Simulation summary

formula, space group, system, method, remark, result
stannic oxide, No. 137, -, r²SCAN, doubtful: the cell is unstable against strain in DFT, elastic constant C11 286.2 GPa; elastic constant C12 271.1 GPa; elastic constant C13 71.72 GPa; elastic constant C33 199.0 GPa; elastic constant C44 -28.00 GPa
SnPtS₃Se, No. 156, "-2.4% biaxial strain in the (0001) plane, other dimensions held", GW (G0W0@PBE), -, calculated Eg^dir 1.974 eV
Fe₅Co₄Ni, No. 65, "+2.4% biaxial strain in the (001) plane, other dimensions held", PBEsol, doubtful, total energy per atom referenced to zero strain 16.04 meV atom⁻¹
Ge2As2Te5, P-3m1, +2% biaxial strain in the (0001) plane, r²SCAN, -, calculated Eg^dir 0.320 eV